Simulation summary

At the RPBE-D3//r2SCAN+rVV10 level, the ClF3–graphene adsorption complex (freestanding sheet) (non-dissociative adsorption, θ = 0.77 nm⁻²) (remark: not checked against measurements) shows an energy of adsorption, negative when adsorption is favorable of -0.35 eV. According to HSE, tetragonal (P42/nmc) ZrO2 with La on 6.25% of the cation sites, Si on 3.12% of the cation sites and compensating vacancies on 1.56% of the O sites (stress-free, one quasi-random Zr29La2SiO63 cell) (remark: the same calculation in r2SCAN+rVV10 missed its lab check) has an ε_r^S (static, mean) of 38.8, a lowest eigenvalue of the clamped static dielectric tensor of 21.7, an intermediate principal static dielectric constant (strain-clamped) of 45.8 and a largest principal static ε_r at constant strain of 48.9. At the r2SCAN+rVV10 level, a B atom (in B2H6; bonded to 4 H) of reacted B2H6 (rearranged) on hydroxylated m-HfO2(-111) with terminal and bridging OH coverages of 2.3 and 2.3 nm⁻² (at a coverage of 0.76/nm²) (remark: other products may be lower) shows a min. B-H bond distance of 1.19 Å, a distance from B to its farthest bonded H neighbor of 1.29 Å and a perpendicular height above the outermost heavy atom of the adsorbate-free substrate of 1.3 Å. According to ωB97M-V//ωB97X-D3(BJ), dissociative ionization of gas-phase GeF3 by electron impact to give GeF2⁺ + F + 2e⁻ (remark: not checked against measurements) has a thermochemical threshold E_th(0 K) of 14.31 eV.